According to PBEsol on HSE06 geometries, Au_Ga in wurtzite GaN (charge 0, spin 1, about Cs symmetry, nucleus: Au with 4 N at 2.12 to 2.20 Å, part of the defect and with the most spin) (remark: transition-metal guests' couplings missed their lab check; the ground state is unsure; the orbital term is left out, and may be large) has a ¹⁹⁷Au isotropic hyperfine coupling constant of -37.2 MHz and a ¹⁹⁷Au hyperfine anisotropy parameter (A∥ − a_iso)/2 of -5.13 MHz.